Calculated properties

PBE+D3(BJ) run on Sn5ZnO6 (Pm, No. 6) finished: formation energy from the elements = -1.30 eV/atom
DFT (PBEsol) run on Mg3Br5Cl, 2D sheet finished: formation energy from the elements = -1.70 eV/atom
RPBE run on ordered Ga0.75Al0.25N (Pm, No. 6) (remark: doubtful: it includes the strain energy of another functional's geometry) finished: formation energy from the elements = -0.45 eV/atom
SevenNet-l3i5 (machine-learned potential) run on LaYScAlO6 (I-4, No. 82) finished: formation energy from the elements = -3.34 eV/atom
DFT (PBE) run on In2Ga3As4Sb (Cm) finished: formation energy from the elements = -0.27 eV/atom
DFT (PBE) run on LaAgCu (P-6m2) finished: formation energy from the elements = -0.24 eV/atom
r²SCAN+rVV10 run on Y2Re4Si2BC (C2/m, No. 12) (remark: doubtful: it includes the strain energy of another functional's geometry) finished: formation energy from the elements = -0.55 eV/atom
r²SCAN+D3(BJ) run on Hf2SnS6 (C2/m, No. 12) finished: formation energy from the elements = -1.42 eV/atom
DFT (r2SCAN) run on TiNbGeSi3 (C2, No. 5) finished: formation energy from the elements = -0.47 eV/atom
PET-OMat-S (machine-learned potential) run on Ta5NbC2N4 (Imm2, No. 44) finished: formation energy from the elements = -0.90 eV/atom
SevenNet-0 (machine-learned potential) run on PdTiMoS6 (Cm), sheet, 1 layer (remark: doubtful: it includes the strain energy of another functional's geometry) finished: formation energy from the elements = -0.69 eV/atom
MACE-MPA-0 (machine-learned potential) run on Fe2CoNi (P4/mmm) finished: formation energy from the elements = 0.02 eV/atom
DFT (PBEsol) run on Al6WO12 (R-3, No. 148) (remark: doubtful: it includes the strain energy of another functional's geometry) finished: formation energy from the elements = -2.79 eV/atom
DFT (PBEsol) run on Ta2Nb3CN4 (I4/mmm, No. 139) finished: formation energy from the elements = -1.03 eV/atom
DFT (r2SCAN) run on Li4TaBiV2O12 (R3, No. 146) (remark: doubtful: it includes the strain energy of another functional's geometry) finished: formation energy from the elements = -2.32 eV/atom
SevenNet-l3i5+D3(BJ) (machine-learned potential) run on ThTe3 (P21/m), sheet, 1 layer finished: formation energy from the elements = -0.87 eV/atom
DFT (PBE) run on Cd2HfZrO6 (R3) (remark: doubtful: it includes the strain energy of another functional's geometry) finished: formation energy from the elements = -2.45 eV/atom
SevenNet-l3i5 (machine-learned potential) run on Cd2PCl (R3m, No. 160) finished: formation energy from the elements = -0.42 eV/atom
PET-OMAD-S (machine-learned potential) run on ordered Si0.5Ge0.5 (P-3m1, No. 164) finished: formation energy from the elements = 0.02 eV/atom
MACE-MPA-0 (machine-learned potential) run on GaSc2InO6 (R3, No. 146) finished: formation energy from the elements = -2.73 eV/atom
MACE-MPA-0 (machine-learned potential) run on Ca2CdC3N6 (C2/m, No. 12) finished: formation energy from the elements = -0.67 eV/atom
AM05 run on PbGeO4 (Pmn2_1, No. 31) finished: formation energy from the elements = -1.05 eV/atom
PET-MAD-S 1.6 (machine-learned potential) run on Y2C2IBr, 2D sheet finished: formation energy from the elements = -1.28 eV/atom
revTPSS run on ordered In0.5Ga0.5Se, 2D sheet (remark: doubtful: it includes the strain energy of another functional's geometry) finished: formation energy from the elements = -0.52 eV/atom
DFT (PBE) run on Hf2TiSi3C6 (Cm, No. 8) finished: formation energy from the elements = -0.08 eV/atom
AM05 run on Pb6Sn2Se3Te5 (Amm2, No. 38) finished: formation energy from the elements = -0.44 eV/atom
DFT (LDA) run on BiSb5Se3Te6 (Cm), sheet, 1 layer (remark: doubtful: it includes the strain energy of another functional's geometry) finished: formation energy from the elements = -0.14 eV/atom
r²SCAN+D4 run on Sb4Se3STe2 (Pm, No. 6) finished: formation energy from the elements = -0.24 eV/atom
rev-vdW-DF2 run on Hf3SSe2Te3 (P3m1, No. 156) finished: formation energy from the elements = -1.13 eV/atom
DFT (r2SCAN) run on ordered W0.5Mo0.5Te2 (Cm, No. 8) (remark: doubtful: it includes the strain energy of another functional's geometry) finished: formation energy from the elements = -0.19 eV/atom
DFT (PBEsol) run on BaSrCl4 (P4/mmm) finished: formation energy from the elements = -2.60 eV/atom
PBE+D3(BJ) run on GeSiN2O (Cc, No. 9) finished: formation energy from the elements = -1.11 eV/atom